DFT results

Within r2SCAN on r2SCAN+rVV10 geometries, a free-standing (110) film of 4 cation layers cut from rutile (P42/mnm) TiO2 (2×1 cell, with 2 NH3 taken up on each face per 38 Å² cell) (remark: not checked against measurements; these methods wrongly put other TiO2 phases below rutile) is found to have a total energy referenced to the bulk P42/mnm rutile phase and isolated NH3 molecules (T = 0 K) of -10.3 meV per cation.